* VNbS4 (I-4m2): DFT (PBEsol) density of states within about 0.2 eV of the Fermi level 0.493 states/eV per atom, energy relative to the Cmmm structure 77.24 meV/atom
* face-centered cubic Ni: rev-vdW-DF2 density of states within about 0.2 eV of the Fermi level 1.667 states/eV per atom, mean Fermi velocity 2.796 10⁵ m/s, spin polarisation near the Fermi level -79.44 %, shear modulus (Hill average) 95.00 GPa, Young's modulus (Hill average) 247.2 GPa, elastic constant C11 284.7 GPa; vs observed: shear modulus 80 GPa, Young's modulus 210 GPa (fcc), C11 248.1 GPa (fcc, 298 K)
* Mn2AlAs3 (P-6m2): DFT (PBEsol) density of states within about 0.2 eV of the Fermi level 0.688 states/eV per atom, spin polarisation near the Fermi level -25.63 %, largest spin moment on one atom 2.744 μB
* Li₃Zn (Fm3̄m), with the lattice vectors of Li₃Au: PBE+SOC density of states within about 0.2 eV of the Fermi level 0.444 states/eV per atom, mean Fermi velocity 7.530 10⁵ m/s
* Ag₂InSn (P3m1), +1.6% biaxial strain in (0001), no Poisson relaxation: r2SCAN meta-GGA (remark: doubtful) density of states within about 0.2 eV of the Fermi level 0.359 states/eV per atom
* NaCl-type InSb, +1.5% biaxial strain in (001), no Poisson relaxation: r2SCAN meta-GGA density of states within about 0.2 eV of the Fermi level 0.628 states/eV per atom, mean Fermi velocity 9.608 10⁵ m/s, energy relative to the unstrained cell 5.106 meV/atom, mean in-plane stress, positive in tension 1.816 GPa
* BC8 Ge: rSCAN density of states within about 0.2 eV of the Fermi level 0.134 states/eV per atom
* AlCo₆InN₂ (P4/mmm): DFT (PBEsol) density of states within about 0.2 eV of the Fermi level 0.757 states/eV per atom, spin polarisation near the Fermi level -18.99 %, largest spin moment on one atom 0.770 μB